DFT results

- Ni7Al2O10 (space group Pmma): r2SCAN+U volume 9.2 Å³/atom
- Mn2Co2GaAl3 (space group C2/m): r²SCAN volume 12.7 Å³/atom
- LiTiTa3N5 (space group Pmm2): r²SCAN volume 10.0 Å³/atom
- Ba2Fe2GeO7 (space group P212121): r2SCAN+U volume 16.4 Å³/atom
- Li5Ga4Al11O10N10 (space group Pmc21): HSE volume 10.4 Å³/atom
- LiAgZnGeO4 (space group Pc): HSE volume 12.4 Å³/atom
- RaO (space group Fm-3m): r²SCAN volume 23.5 Å³/atom
- PdW2N3 (space group P-6m2): r²SCAN volume 11.1 Å³/atom
- Li3OCl (space group Pm-3m): r²SCAN volume 11.4 Å³/atom
- Ge11Si6 (space group Imm2): HSE volume 25.1 Å³/atom
- ZrTa2SnC2 (space group R-3m): r²SCAN volume 15.1 Å³/atom
- AgPd7O12 (space group P2/m): r²SCAN volume 11.6 Å³/atom